[DFT (r2SCAN)] CaCoPtGe2 (I-4m2): average Bader volume of Ca = 13.4 Å3, average Bader volume of Co = 14.4 Å3, average Bader volume of Pt = 23.1 Å3, average Bader volume of Ge = 18.7 Å3
[r2SCAN+rVV10] rhombohedral Rb4MgBr6 (R-3c, #167): average Bader volume of Rb = 28.4 Å3, average Bader volume of Mg = 6.1 Å3, average Bader volume of Br = 41.7 Å3
[DFT (r2SCAN)] trigonal Cr2C (P-31m, #162): average Bader volume of Cr = 10.4 Å3, average Bader volume of C = 10.5 Å3
[DFT (r2SCAN)] monoclinic Pr3GeO5(PO4) (P21/c, #14): average Bader volume of Pr = 17.0 Å3, average Bader volume of Ge = 8.0 Å3, average Bader volume of P = 2.7 Å3, average Bader volume of O = 14.8 Å3
[DFT (r2SCAN)] orthorhombic K3Hg4 (Immm, #71): average Bader volume of K = 25.2 Å3, average Bader volume of Hg = 45.0 Å3
[DFT (r2SCAN)] tetragonal Mo5SiB2 (I4/mcm, #140): average Bader volume of Mo = 13.7 Å3, average Bader volume of Si = 14.1 Å3, average Bader volume of B = 9.0 Å3
[DFT (r2SCAN)] CeCm5N6 (C2/m): average Bader volume of Ce = 17.0 Å3, average QTAIM atomic volume of Cm = 17.8 Å3, average Bader volume of N = 14.2 Å3
[DFT (r2SCAN)] tetragonal Pd9PtBi2 (P4/mmm, #123): average Bader volume of Pd = 15.9 Å3, average Bader volume of Pt = 17.7 Å3, average Bader volume of Bi = 18.3 Å3